Q: What does LDA give for perovskite SrTiO3 with 4 Sr replaced by Ba in a supercell of 8 formula units (one quasi-random cell, (001) film clamped to the lattice of SrRuO3, space group P42mc, pseudocubic axes a ≤ b, single domain at 0 K and fixed strain) (remark: the same calculation in r2SCAN+rVV10 missed its lab check; for one orientation of the dopants; the cell is polar, so this may be a frozen ferroelectric's response; omits the quantum motion that keeps real SrTiO3 non-polar)?
A: The out-of-plane ε_r between E = −1 and +1 MV/cm is 61.7, the induced polarization along the film normal at E = 1 MV/cm (stiffer bias polarity) is 4.22 μC/cm² and the stored energy density U (E = 1 MV/cm, out of plane, stiffer polarity) is 1.98 J/cm³.